DFT results

When InNdBaO4 (P21/c, #14) is calculated with r2SCAN meta-GGA, the shear modulus is 48 GPa and the Young's modulus is 127 GPa.

We ran r2SCAN+rVV10 on the (10-11) surface of MgZn2P2 (P-3m1) and found that its ionization potential is 4.37 eV.

When the MoZnN2 (0001) surface (P63mc, #186) is calculated with r2SCAN+rVV10, the surface energy is 2.50 J/m2.

We ran r2SCAN+rVV10 on SnMnI4 (C2/m, #12) and found that its magnetic moment is 0.00 μB/atom.